First-principles data

According to r²SCAN, interstitial F in amorphous In-Ga-Zn oxide (In:Ga:Zn = 1:4:1) (charge -1, as a fluoride ion, with F bonded to Ga at 2.06 Å, In at 2.14 Å) (remark: a learned potential made the glass) has a highest harmonic wavenumber of the defect with the host atoms frozen of 362 cm^-1 and a net Bader charge of that fluorine atom of -0.79 e.